First-principles data

crystal, space group, case, method, remark, result
Al(C2H5)2F(ads) on NiAl(110) with Al/Ni termination, -, -, detailed balance with unit sticking on rev-vdW-DF2, this method missed its lab check on binding energies, log10 of the desorption rate constant in s⁻¹ (200 °C) 2.8; log10 of the desorption rate constant in s⁻¹ (300 °C) 5.4; log10 of the desorption rate constant in s⁻¹ (400 °C) 7.2
W, "Im-3m, #229", Ru substituting for W at the (112) coherent twin boundary, r2SCAN meta-GGA, -, Bader charge of Ru (on the site nearest the fault plane) -0.72 e; distance from Ru to its nearest atom (on the site nearest the fault plane) 2.732 Å; Bader charge of Ru (far from the fault) -0.75 e; distance from Ru to its nearest atom (far from the fault) 2.754 Å; relaxation volume (far from the fault) -1.9 Å³
BF3 adsorbed on bare monoclinic ZrO2(-111), -, "coverage 0.75 per nm², intact", RPBE-D3//r2SCAN+rVV10, not checked against measurements, adsorption energy (negative if bound) -1.70 eV
rutile phase of TiO2, -, "(110) film strained 25% of the way to the lattice of RuO2, space group Cmm2, the ideal rutile cell's axes a ≤ b", DFT (PBEsol), the same calculation in PBEsol on the r2SCAN+rVV10 structure missed its lab check; its symmetry isn't settled, optical permittivity along a 7.42; optical permittivity along b 7.42; optical permittivity along c 8.66
wurtzite AlN alloyed with Sc at 12.5% of the cation sites, -, "cell and ions relaxed to zero stress, single Al42Sc6N48 SQS cell", r2SCAN+rVV10, -, longitudinal sound speed along c at open circuit 10.19 km/s
gas-phase reaction AlH(CH3)2 → Al(CH2)(CH3) + H2, -, -, optB88-vdW//PBE0-D3(BJ), the same calculation in ωB97M-V missed its lab check on main-group barriers, activation enthalpy at 298 K (one step) 261.8 kJ/mol
"Pca2₁ HfO2 with 3.12% Sr on cation sites, compensated by vacancies on 1.56% of O sites", -, "coherent with the (001) plane of the polar phase at 0% biaxial strain, in its own most stable orientation, one SQS supercell (Hf31SrO63)", HSE06 on r2SCAN+rVV10 geometries, not checked against measurements, calculated band gap (counting any defect levels) 5.29 eV
wurtzite GaN, "P63mc, #186", "V_Ga, total magnetic moment 1 μB for q = -2 and 0 μB for q = -3", HISS + one-dimensional multiphonon theory with HSE06 coupling, "such values missed their lab check badly, and real capture can be far faster", direct multiphonon capture cross-section at 300 K (electron capture at charge -2) 2.4e-21 cm²
HfIr3, "Pm-3m, #221", relaxed using the r2SCAN functional, r2SCAN+SOC + Boltzmann transport with a constant mean free path, the same calculation in r2SCAN missed its lab check, ordinary weak-field Hall coefficient at 295 K (negative if electron-like) 1.69 ×10⁻¹⁰ m³/C
melt-quenched amorphous InGaZnO4 (quench rate 3 K/ps), -, "O atom (neighbours Ga at 1.97 Å (which has 5 O), In at 2.14 Å (4 O), In at 2.24 Å (6 O), In at 2.42 Å (5 O); 4.18 Å from the defect) at an O vacancy holding one H (charge 0; as H on metal; the missing O was bonded to 2 In, 1 Ga and 1 Zn; nearest metals In at 1.6 Å, Ga at 2.3 Å, Zn at 2.3 Å, In at 2.4 Å and Ga at 3.4 Å)", HSE06 on r2SCAN geometries, not checked against measurements; a learned potential made the glass; it may ionize in a larger cell; this form is never the stable one in HSE06, isotropic ¹⁷O hyperfine coupling -46.0 MHz; principal ¹⁷O hyperfine value (smallest in size) -36.5 MHz; principal ¹⁷O hyperfine value (middle in size) -36.5 MHz; principal ¹⁷O hyperfine value (largest in size) -65.0 MHz
Ru(CH3C(O)CC(CH3)O)(acac) adsorbed on Ru/Si-terminated CsCl-type RuSi(110), -, acac: acetylacetonate, optB88-vdW//rev-vdW-DF2, the same calculation in rev-vdW-DF2 missed its lab check, "formation energy (against Ru(s), CH4(g), H2O(g) and H2(g)) 9.80 eV"
pair of neutral Cl and Rb atoms in vacuum, -, "lowest-energy state found, with respect to the isolated atoms", scalar-relativistic CCSD(T), not checked against measurements, interaction energy (1.5 Å apart) 20.61 eV; interaction energy (1.6 Å apart) 14.08 eV; interaction energy (1.8 Å apart) 5.269 eV; interaction energy (2 Å apart) 0.355 eV; interaction energy (2.2 Å apart) -2.253 eV
gas-phase dissociative electron attachment e⁻ + TaCl4(dmae) → TaCl4 + dmae⁻, -, dmae: 2-dimethylaminoethoxo, B2GP-PLYP-D3(BJ)//ωB97X-D3(BJ), not checked against measurements, thermochemical threshold energy at 0 K 3.49 eV
Ti(NH)F3(ads) → TiNF3(ads) + H(ads) on TiN(100) with mixed N/Ti termination, -, -, r2SCAN+rVV10//rev-vdW-DF2, the same calculation in rev-vdW-DF2 missed its lab check, activation barrier from the adsorbed reactant 1.46 eV
LiRh2Si2, "P4/mbm, #127", relaxed using the r2SCAN functional, r2SCAN+SOC + Boltzmann transport with a constant mean free path, the same calculation in r2SCAN missed its lab check; the mean Hall coefficient's sign depends on the scattering that is assumed, ordinary weak-field Hall coefficient at 295 K (negative if electron-like) (field along a) 1.73 ×10⁻¹⁰ m³/C; ordinary weak-field Hall coefficient at 295 K (negative if electron-like) (field along c) -3.29 ×10⁻¹⁰ m³/C; ordinary weak-field Hall coefficient at 295 K (negative if electron-like) (averaged over directions) 0.055 ×10⁻¹⁰ m³/C
H interstitial in amorphous In-Zn-O (In:Zn = 1:2), -, -, HSE06 hybrid DFT, "a learned potential made the glass; not checked against measurements; some of its traps are shallow in r2SCAN, and may ionise in a larger cell", standard deviation over sites of the energy as a hydroxyl beside two trapped electrons less that as a hydride (charge -1) 0.50 eV
step in which adsorbed CCHCHCHCC and adsorbed O react to give adsorbed CCCHCHCC and adsorbed OH on Mo(111), -, -, rev-vdW-DF2, not checked against measurements, reaction energy (each species adsorbed separately) 0.12 eV
a-InGaZnO (In:Ga:Zn = 3:1:1), -, "O atom (neighbours Zn at 1.99 Å (which has 4 O), In at 2.07 Å (5 O), In at 2.09 Å (5 O)), pristine structure from quench run 2, 1 eV line broadening, absolute energy scale set by the measured peak of ZnO", LAK with a full core hole on r2SCAN geometries, not checked against measurements; a learned potential made the glass, peak cross-section of the O K-edge absorption (1st of 4 peaks) 0.81 Mb; peak cross-section of the O K-edge absorption (2nd of 4 peaks) 0.72 Mb; peak cross-section of the O K-edge absorption (3rd of 4 peaks) 0.73 Mb; peak cross-section of the O K-edge absorption (4th of 4 peaks) 0.60 Mb
"OH-terminated wz-CoO(0001), 5.7 bridge-bonded OH per nm², a model for cobalt's native oxide", -, "reaction O-H* + HfCl4 → O-HfCl3* + HCl at a full inhibitor layer of acetylacetone (enol) (bound by Hacac + OH* → C5H7O2* + H2O; 2.8 per nm²), 1.40 nm² supercell", HSE06-D3(BJ)//r2SCAN+rVV10, not checked against measurements, reaction energy (from the separated reactants to the separated products) -1.27 eV
reaction Ru(dmbd)(CO)3(g) + 15 H2O(g) → Ru(s) + 9 CO2(g) + 20 H2(g), -, "dmbd: 2,3-dimethylbutadiene", CCSD(T) with measured sublimation enthalpies, -, reaction enthalpy at 298 K 6.29 eV
a-Ta2O5 slab with 4.7 surface OH per nm², -, "MoCl5 adsorbed on a full inhibitor layer of butylphosphonic acid (bound by BuPO3H2 + OH* → PC4H10O3* + H2O; 4.7 per nm²), 1.27 nm² supercell", transition-state theory on HSE06-D3(BJ)//r2SCAN+rVV10, not checked against measurements; one patch of a glass that a learned potential made; the slab has a lower form; with estimated vibrations, Arrhenius activation energy of molecular desorption (400 °C) 0.57 eV; log10 of the rate constant of molecular desorption in s⁻¹ (250 °C) 11.1; log10 of the rate constant of molecular desorption in s⁻¹ (400 °C) 12.3; log10 of the rate constant of molecular desorption in s⁻¹ (550 °C) 13.1
Nb3Be2, "P4/mbm, #127", "(100)-oriented single crystal, current in the (100) plane at 90° to [001], completely diffuse boundary scattering at the surfaces", r2SCAN + a Boltzmann size-effect model, not checked against measurements; its bulk resistivity comes from a calculation that missed its lab check, square-wire resistivity at 295 K (5 nm wide) 72.0 μΩ cm; square-wire resistivity at 295 K (10 nm wide) 59.4 μΩ cm; square-wire resistivity at 295 K (20 nm wide) 53.4 μΩ cm
"Al–Si co-doped polar o-phase Hf0.5Zr0.5O2 (Pca2_1) with Al on 6.25% and Si on 3.12% of cation sites, compensated by vacancies on 1.56% of O sites", -, "σ = 0, one Zr15Hf14Al2SiO63 SQS supercell, coherent polarization reversal with polar/spacer layer exchange", r2SCAN+rVV10, not checked against measurements; the polar phase is strongly distorted, "switching barrier 25.9 meV per formula unit; energy of the reversed state relative to the start, with the dopants left in place 19.4 meV per formula unit; spontaneous polarization (half the charge switched along c) 32.8 μC/cm²"
the gas-phase reaction Se(vinyl)Cl → SeCl + vinyl, -, -, PBE0-D3(BJ), -, Se-C distance to the leaving ligand in the reactant 1.883 Å; total Wiberg-Mayer bond order to the leaving ligand 1.05; relaxed force constant of the bond that breaks 280 N/m; Bader charge on the leaving ligand in the reactant -0.14 e; electronic dissociation energy to unrelaxed fragments 331 kJ/mol